First-principles data

DFT-PBEsol run on Ru₃Ga (Pm-3m) finished: elastic constant C44 = 79.48 GPa, Poisson's ratio (Hill average) = 0.405, longitudinal speed of sound in a polycrystal = 5.476 km/s, transverse speed of sound in a polycrystal = 2.192 km/s, elastic Debye temperature = 309.9 K
DFT-PBEsol run on Sr3Mg2Ag2Sb4 (P-3m1) finished: elastic constant C44 = 27.91 GPa, Poisson's ratio (Hill average) = 0.239, longitudinal speed of sound in a polycrystal = 3.946 km/s, transverse speed of sound in a polycrystal = 2.311 km/s, elastic Debye temperature = 249.7 K
SevenNet-l3i5 (machine-learned potential) run on Mg4MnPd5 (P4/mmm) (remark: not the ground state) finished: elastic constant C44 = 40.74 GPa, Poisson's ratio (Hill average) = 0.391, longitudinal speed of sound in a polycrystal = 4.705 km/s, transverse speed of sound in a polycrystal = 1.992 km/s, elastic Debye temperature = 266.2 K
vdW-DF3-opt2 run on InSeBr (P6₃mc) (remark: doubtful: the cell is unstable against strain in DFT) finished: elastic constant C44 = 6.59 GPa, Poisson's ratio (Hill average) = 0.326
DFT-r2SCAN run on AgZn₅ (P-62m) finished: elastic constant C44 = 60.88 GPa, Poisson's ratio (Hill average) = 0.267, longitudinal speed of sound in a polycrystal = 4.589 km/s, transverse speed of sound in a polycrystal = 2.589 km/s, elastic Debye temperature = 351.6 K
PET-OMat-S (machine-learned potential) run on W₂MnRu₃ (P4/mmm) (remark: not the ground state) finished: elastic constant C44 = 140.3 GPa, Poisson's ratio (Hill average) = 0.305, longitudinal speed of sound in a polycrystal = 4.985 km/s, transverse speed of sound in a polycrystal = 2.639 km/s, elastic Debye temperature = 362.0 K
Stillinger-Weber (force field) run on Hg₃CdSe₂Te₂ (R3m) finished: elastic constant C44 = 16.38 GPa, Poisson's ratio (Hill average) = 0.328, longitudinal speed of sound in a polycrystal = 3.050 km/s, transverse speed of sound in a polycrystal = 1.542 km/s, elastic Debye temperature = 164.3 K
DFT-PBEsol run on LuInO₃ (R3c) finished: elastic constant C44 = 62.85 GPa, Poisson's ratio (Hill average) = 0.329, longitudinal speed of sound in a polycrystal = 5.332 km/s, transverse speed of sound in a polycrystal = 2.692 km/s, elastic Debye temperature = 380.7 K
PET-OMat-S (machine-learned potential) run on Fe₃Ni₄Si (I4/mmm) finished: elastic constant C44 = 103.7 GPa, Poisson's ratio (Hill average) = 0.324, longitudinal speed of sound in a polycrystal = 5.882 km/s, transverse speed of sound in a polycrystal = 3.004 km/s, elastic Debye temperature = 448.9 K
SevenNet-l3i5 (machine-learned potential) run on TiRhCo₂ (P4/mmm) finished: elastic constant C44 = 73.78 GPa, Poisson's ratio (Hill average) = 0.363, longitudinal speed of sound in a polycrystal = 5.421 km/s, transverse speed of sound in a polycrystal = 2.515 km/s, elastic Debye temperature = 360.0 K
PET-OMAD-S (machine-learned potential) run on Mo₂Ru₅ (R-3m) finished: elastic constant C44 = 103.9 GPa, Poisson's ratio (Hill average) = 0.310, longitudinal speed of sound in a polycrystal = 6.266 km/s, transverse speed of sound in a polycrystal = 3.289 km/s, elastic Debye temperature = 455.1 K
SevenNet-l3i5 (machine-learned potential) run on TiZnMg2 (P4/mmm) finished: elastic constant C44 = 40.60 GPa, Poisson's ratio (Hill average) = 0.312, longitudinal speed of sound in a polycrystal = 5.204 km/s, transverse speed of sound in a polycrystal = 2.720 km/s, elastic Debye temperature = 343.9 K